Formula; Space group; System; Method; Remark; ²⁷Al Fermi contact coupling A_iso [MHz]; ²⁷Al anisotropic hyperfine constant b (A∥ = a + 2b) [MHz]
wurtzite AlN; P63mc; Zn on Al's site, charge 0, spin 1/2, about C3v symmetry, nucleus: Al with 4 N at 1.85 to 1.91 Å, 3.76 Å from the atom with the most spin, mean of 6 alike; DD-PBE0 on HSE06 geometries; the isotropic part lacks core polarization; -2.13; 0.28